Computed values

| Compound | Space group | System | Method | Remark | Result |
|---|---|---|---|---|---|
| SnSi2Ge2O9 | C2 | - | r²SCAN | - | electron effective mass 1.76 m₀ |
| CaZnW<sub>2</sub>O<sub>8</sub> | I-4, no. 82 | - | r²SCAN | - | average high-frequency dielectric constant 4.155; directionally averaged long-wavelength refractive index 2.038; optical birefringence (extraordinary minus ordinary) -0.002 |
| ZnBiInS4 | Imma | - | r²SCAN | - | computed E<sub>g</sub> (direct) 1.750 eV |
| ZnAl<sub>2</sub>SeTe<sub>3</sub> | P1, no. 1 | - | PET-MAD-S 1.6+D3(BJ) (machine-learned potential) | - | atomic volume 28.6 Å³ per atom |
| Zr<sub>2</sub>VFe<sub>3</sub> | R-3m, no. 166 | - | LDA | doubtful: it relaxed to a cell whose proportions differ from the given one's by over 8% | electronic density of states near the Fermi level (within about 0.2 eV) 1.036 states/eV per atom; spin polarisation in the vicinity of the Fermi level -21.26 %; maximum site-projected spin moment 0.497 Bohr magnetons |
| Sn<sub>5</sub>CdSe<sub>6</sub> | C2/m, no. 12 | - | r²SCAN | doubtful: the gap is so narrow that the bands may be inverted | electron effective mass 0.21 m₀ |
| PdWP<sub>2</sub> | P6<sub>3</sub>/mmc, no. 194 | - | PET-OMat-S (machine-learned potential) | - | compression modulus 166 GPa |
| In4Al2AsPSb4 | C2 | at 1 GPa | HSE06 | - | computed band-gap energy 0.76 eV |
| Ti<sub>5</sub>Zr | P-62m, no. 189 | - | r²SCAN | - | heat of formation 0.03 eV per atom |
| Ca2N2F | C2/c | -1% biaxial strain in the (001) plane | optB86b-vdW | - | electronic density of states near the Fermi level (within about 0.2 eV) 0.289 states/eV per atom |
| Ni<sub>2</sub>Cu<sub>3</sub>Al<sub>3</sub> | P-62m, no. 189 | - | SevenNet-l3i5 (machine-learned potential) | - | shear modulus (VRH average) 46.24 GPa; VRH Young's modulus 125.2 GPa; elastic modulus C<sub>11</sub> 211.9 GPa; elastic modulus C<sub>12</sub> 133.6 GPa; elastic modulus C<sub>13</sub> 111.5 GPa; elastic modulus C<sub>33</sub> 170.2 GPa |
| Ba<sub>3</sub>Ga<sub>2</sub>O<sub>6</sub> | I4/mmm, no. 139 | - | HSE06 | - | computed band-gap energy 2.46 eV |
| Hf<sub>8</sub>Rh<sub>2</sub>AgAu | I4/mmm, no. 139 | under biaxial strain of -1% in the (110) plane | GGA-PBEsol | - | electronic density of states near the Fermi level (within about 0.4 eV) 0.609 states/eV per atom; ΔE vs. the undeformed cell 2.583 meV per atom; average of the two in-plane principal stresses (tension taken as positive) -2.153 GPa |
| HfMnAu<sub>4</sub> | P4/mmm, no. 123 | - | HSE12s | - | atomic volume 18.0 Å³ per atom |
| Sr<sub>2</sub>GeO<sub>4</sub> | Ama2, no. 40 | (010) in-plane biaxial strain of -3%, no out-of-plane cell relaxation | HSE06 | - | computed band-gap energy 5.09 eV |
| Ba2NF | R-3m | - | evGW0@r2SCAN | - | computed E<sub>g</sub> (direct) 2.033 eV |